DFT results

compound; symmetry; system; functional; remark; result
OsOCl2; Immm, No. 71; two-dimensional crystal, 1-layer; rVV10; doubtful; work function 5.16 eV
WRuCu2Al6; C2, No. 5; iron-on-copper substitution (14-fold site), substitution level 1/6; DFT (r2SCAN); -; substitution energy 0.28 eV
LaAg3In2; P63/mmc, No. 194; (10-10) surface, slab thickness = 4.1 Å; PET-OMAD-S (machine-learned potential); -; surface energy 0.90 J/m2
Pd4In3; R-3, No. 148; lead-on-indium substitution, substitution level 1/12; DFT-LDA; -; density of states within about 0.4 eV of the Fermi level 0.357 states/eV per atom
Zr3Ti2S10; C2/m, No. 12; two-dimensional crystal, number of layers: 2; HSE06+D3(BJ); -; ionization energy 6.80 eV
Mg3Au2Zn; P4/mmm, No. 123; -; BEEF-vdW; doubtful; density of states within about 0.4 eV of the Fermi level 0.284 states/eV per atom
CdHg2SeTe2; Imm2, No. 44; neutral tellurium interstitial, supercell size: 30 atoms, reference: pure elements; DFT (r2SCAN); -; formation energy 1.16 eV
W4Mo3; R3m, No. 160; -; DFT (r2SCAN); -; density of states within about 0.4 eV of the Fermi level 0.495 states/eV per atom
Na6AsBi; P-6m2; (11-20) surface, 10.5 Å film; HISS; -; ionization energy 3.59 eV
Rb4AuBr2Cl; P2/m, No. 10; -; DFT (r2SCAN); doubtful; hole mass (harmonic mean over directions) 2.358 m_e
V7Ge; I4/mmm, No. 139; (100) surface, slab thickness = 10.5 Å; DFT (r2SCAN); -; work function 4.62 eV
MgCd4Te5; R3m, No. 160; selenium-on-tellurium substitution (site 5 of 5), substitution level 1/20; DFT (r2SCAN); -; "lattice constant a 4.612 Å; lattice constant c 56.35 Å; mean distance from the doped site to its 4 nearest neighbours 2.683 Å; change in volume per atom -1.033 %"
MoCu; P4/mmm, No. 123; (110) surface, slab thickness = 9.0 Å; DFT-LDA; -; work function 4.76 eV
AlTiTaO6; P42nm, No. 102; neutral missing aluminum atom, 36-atom host supercell; DFT (r2SCAN); doubtful: the moment doesn't fit the electron count, so bands are partly filled on this k-mesh; "net spin moment of the cell 2.257 μB; largest spin moment on one atom 0.328 μB"
V2AuS4; Imm2, No. 44; (110) surface, slab thickness = 12.3 Å; rMS-RPBEl; doubtful: it includes the strain energy of another functional's geometry; surface energy 0.74 J/m2
α′-Ag3In; Pm-3m; (111) surface, 9.6 Å film; rSCAN; doubtful: the k-mesh, or the interpolation on it, may be too coarse; density of states within about 0.2 eV of the Fermi level 0.403 states/eV per atom